First-principles data

crystal	symmetry	system	method	remark	result
Hf1 Mg3 Sc4	P4/mmm, no. 123	-	r2SCAN	-	N(E) within ~0.4 eV of EF 1.001 states/eV per atom
Nb₂GaC MAX phase	P6₃/mmc, no. 194	Ge substitutional on C, sublattice concentration 1/8	r2SCAN	-	N(E) within ~0.4 eV of EF 0.439 states/eV per atom
C1 Ge2 Si1	Pm, no. 6	In substitutional on Si (next to 3 C), sublattice concentration 1/6	MACE-MPA-0 (machine-learned potential)	-	energy of substitution 0.96 eV
Cs2PdHgCl6	I4/mmm	-	HSE03	-	calculated band gap 2.63 eV
Ga3 Ti2	P4/m, no. 83	(110) face, 13.2 Å thick layer	PET-OMat-S (machine-learned potential)	-	surface energy 1.83 J m-2
Rb3As2	C2/c	neutral Li interstitial, 30-atom cell, As-rich	PET-MAD-S 1.6 (machine-learned potential)	-	formation energy E_f -0.21 eV
Co2 Cu1 Ru3	Amm2, no. 38	(010) face, 6.6 Å thick layer	r2SCAN	doubtful	workfunction 4.45 eV
Cd3 S2 Te3 Zn2	R3m, no. 160	-	r2SCAN	-	average volume per atom 28.5 A^3/atom
Ge8S3Se5	P1	neutral Ge vacancy (site 6 of 6), 32-atom cell	r2SCAN+rVV10	-	average outward relaxation of the first-neighbor shell around the defect -0.032 Å; largest atomic shift in the host crystal 0.203 Å
Bi4 Sc5 Sn1	I4/m, no. 87	(001) face, 8.9 Å thick layer	r2SCAN+D3(BJ)+SOC	-	N(E) within ~0.2 eV of EF 0.390 states/eV per atom
Pb4 S1 Se2 Te1	P4/mmm, no. 123	-	SevenNet-0 (machine-learned potential)	without LO-TO splitting	top zone-centre optical mode 166 cm-1
Zr4NiAg	P4/mcc	(101) surface, 8.2 Å film	r2SCAN	-	workfunction 3.50 eV